{"formula": "Ce4Ni6Al23", "sg": "#12", "xc": "DFT (r2SCAN)", "mean Bader basin volume (Ce) [Å³]": 20.9, "mean Bader basin volume (Ni) [Å³]": 27.5, "mean Bader basin volume (Al) [Å³]": 13.1}
{"formula": "M'-type DyTaO4", "xc": "DFT (r2SCAN)", "mean Bader basin volume (Dy) [Å³]": 12.8, "mean Bader basin volume (Ta) [Å³]": 9.4, "mean Bader basin volume (O) [Å³]": 12.8}
{"formula": "Mg2TaNi3Bi3", "sg": "#9", "xc": "DFT (r2SCAN)", "mean Bader basin volume (Mg) [Å³]": 6.3, "mean Bader basin volume (Ta) [Å³]": 16.9, "mean Bader basin volume (Ni) [Å³]": 17.9, "mean Bader basin volume (Bi) [Å³]": 30.5}
{"formula": "LiSrTeI", "sg": "#166", "xc": "r2SCAN+rVV10", "mean Bader basin volume (Li) [Å³]": 4.1, "mean Bader basin volume (Sr) [Å³]": 20.3, "mean Bader basin volume (Te) [Å³]": 57.6, "mean Bader basin volume (I) [Å³]": 55.5}
{"formula": "MnPd14Al", "sg": "#123", "xc": "DFT (r2SCAN)", "mean Bader basin volume (Mn) [Å³]": 10.6, "mean Bader basin volume (Pd) [Å³]": 15.7, "mean Bader basin volume (Al) [Å³]": 6.8}
{"formula": "Ni12Ga3As", "sg": "#123", "xc": "DFT (r2SCAN)", "mean Bader basin volume (Ni) [Å³]": 10.9, "mean Bader basin volume (Ga) [Å³]": 10.9, "mean Bader basin volume (As) [Å³]": 13.8}
{"formula": "Sr3Ca12Y", "sg": "#123", "xc": "DFT (r2SCAN)", "mean Bader basin volume (Sr) [Å³]": 32.9, "mean Bader basin volume (Ca) [Å³]": 42.6, "mean Bader basin volume (Y) [Å³]": 104.8}
{"formula": "La3Ni2Si2N3", "sg": "#139", "xc": "DFT (r2SCAN)", "mean Bader basin volume (La) [Å³]": 19.8, "mean Bader basin volume (Ni) [Å³]": 14.2, "mean Bader basin volume (Si) [Å³]": 11.4, "mean Bader basin volume (N) [Å³]": 16.2}
{"formula": "RaMgF4", "sg": "#36", "xc": "DFT (r2SCAN)", "mean Bader basin volume (Ra) [Å³]": 26.4, "mean Bader basin volume (Mg) [Å³]": 4.5, "mean Bader basin volume (F) [Å³]": 14.6}
{"formula": "TlCu2NbS4", "sg": "#40", "xc": "DFT (r2SCAN)", "mean Bader basin volume (Tl) [Å³]": 33.0, "mean Bader basin volume (Cu) [Å³]": 13.5, "mean Bader basin volume (Nb) [Å³]": 13.4, "mean Bader basin volume (S) [Å³]": 28.4}
{"formula": "C9H15NO4", "sg": "#2", "xc": "r2SCAN+rVV10", "mean Bader basin volume (C) [Å³]": 7.8, "mean Bader basin volume (H) [Å³]": 5.9, "mean Bader basin volume (O) [Å³]": 15.9, "mean Bader basin volume (N) [Å³]": 8.5}
{"formula": "genthelvite (Zn4Be3Si3O12S)", "xc": "DFT (r2SCAN)", "mean Bader basin volume (Zn) [Å³]": 11.4, "mean Bader basin volume (Be) [Å³]": 1.3, "mean Bader basin volume (Si) [Å³]": 2.8, "mean Bader basin volume (O) [Å³]": 14.9, "mean Bader basin volume (S) [Å³]": 29.4}
{"formula": "InTiSe2", "sg": "#166", "xc": "DFT (r2SCAN)", "mean Bader basin volume (In) [Å³]": 32.0, "mean Bader basin volume (Ti) [Å³]": 9.6, "mean Bader basin volume (Se) [Å³]": 28.3}
{"formula": "ordered Ba0.5Sr0.5NiO3", "sg": "#187", "xc": "r2SCAN+U", "mean Bader basin volume (Ba) [Å³]": 21.6, "mean Bader basin volume (Sr) [Å³]": 17.3, "mean Bader basin volume (Ni) [Å³]": 6.5, "mean Bader basin volume (O) [Å³]": 12.4}
{"formula": "Ag(AsF6)F", "sg": "#62", "xc": "DFT (r2SCAN)", "mean Bader basin volume (Ag) [Å³]": 14.8, "mean Bader basin volume (As) [Å³]": 5.0, "mean Bader basin volume (F) [Å³]": 14.9}
{"formula": "Ir2Al8Si", "sg": "#12", "xc": "DFT (r2SCAN)", "mean Bader basin volume (Ir) [Å³]": 39.1, "mean Bader basin volume (Al) [Å³]": 7.7, "mean Bader basin volume (Si) [Å³]": 25.8}
{"formula": "C22H24O2", "sg": "#2", "xc": "r2SCAN+rVV10", "mean Bader basin volume (C) [Å³]": 9.6, "mean Bader basin volume (H) [Å³]": 6.6, "mean Bader basin volume (O) [Å³]": 17.0}
{"formula": "Ta7Ir6B8", "sg": "#175", "xc": "DFT (r2SCAN)", "mean Bader basin volume (Ta) [Å³]": 11.7, "mean Bader basin volume (Ir) [Å³]": 16.8, "mean Bader basin volume (B) [Å³]": 8.4}
{"formula": "HgAl2O4", "sg": "#82", "xc": "DFT (r2SCAN)", "mean Bader basin volume (Hg) [Å³]": 21.0, "mean Bader basin volume (Al) [Å³]": 3.5, "mean Bader basin volume (O) [Å³]": 16.9}
{"formula": "TaF5", "sg": "P21/c", "xc": "r2SCAN+rVV10", "mean Bader basin volume (Ta) [Å³]": 9.0, "mean Bader basin volume (F) [Å³]": 14.7}
{"formula": "Sc5Ga2Al", "sg": "#140", "xc": "DFT (r2SCAN)", "mean Bader basin volume (Sc) [Å³]": 14.2, "mean Bader basin volume (Ga) [Å³]": 29.5, "mean Bader basin volume (Al) [Å³]": 39.8}
{"formula": "Zr2CBi2", "sg": "#166", "xc": "r2SCAN+rVV10", "mean Bader basin volume (Zr) [Å³]": 14.3, "mean Bader basin volume (C) [Å³]": 15.2, "mean Bader basin volume (Bi) [Å³]": 34.6}
{"formula": "YMg3Ag2", "sg": "#12", "xc": "DFT (r2SCAN)", "mean Bader basin volume (Y) [Å³]": 18.4, "mean Bader basin volume (Mg) [Å³]": 10.4, "mean Bader basin volume (Ag) [Å³]": 42.7}
{"formula": "Sr6Ca2Co3Fe5O24", "sg": "#3", "xc": "r2SCAN+U", "mean Bader basin volume (Sr) [Å³]": 14.9, "mean Bader basin volume (Ca) [Å³]": 11.8, "mean Bader basin volume (Co) [Å³]": 7.0, "mean Bader basin volume (Fe) [Å³]": 6.6, "mean Bader basin volume (O) [Å³]": 11.8}